| Formula | Case | Functional | Remark | Result |
|---|---|---|---|---|
| Si/Ti-terminated C54-TiSi₂(131) with one Ti atom at 4.6 Å depth replaced by Ni | lattice constants ordered a < b < c | rev-vdW-DF2 | this method missed its lab check on pure metals | substitution energy (Ni taken from ferromagnetic solid Ni, Ti returned to solid Ti) 1.76 eV |
| ruthenium replacing one aluminum atom 4.2 Å beneath the RuAl(110) surface terminated by aluminum and ruthenium | - | r2SCAN+rVV10 on rescaled rev-vdW-DF2 geometries | the same calculation in rev-vdW-DF2 missed its lab check on pure metals; the slab may have a lower magnetic state; magnetic, but relaxed without spin | substitution energy (Ru taken from solid Ru, Al returned to solid Al) 2.34 eV |
| Pd in place of one Ir atom 0.6 Å below the Si-terminated IrSi(011) surface | axes b < a < c | rev-vdW-DF2 | this method missed its lab check on pure metals | substitution energy (Pd taken from solid Pd, Ir returned to solid Ir) -0.32 eV; segregation energy (from the like site 3.5 Å deep, negative if this site is favored) -0.15 eV |
| one scandium atom incorporated on the cobalt sublattice of CoSi at 0.1 Å below the Co/Si-terminated (100) face | Sc displaced from the lattice site after relaxation | RPBE on rescaled rev-vdW-DF2 geometries | the same calculation in rev-vdW-DF2 missed its lab check on pure metals; the clean slab may be magnetic | substitution energy (Sc taken from solid Sc, Co returned to ferromagnetic solid Co) -0.25 eV |
| single Sc_Si defect 0.4 Å beneath the Si-terminated NbSi₂(101̄2) surface | - | RPBE on rescaled rev-vdW-DF2 geometries | the same calculation in rev-vdW-DF2 missed its lab check on pure metals | substitution energy (Sc taken from solid Sc, Si returned to solid Si) 0.19 eV; segregation energy (from the like site 4.1 Å deep, negative if this site is favored) -1.17 eV |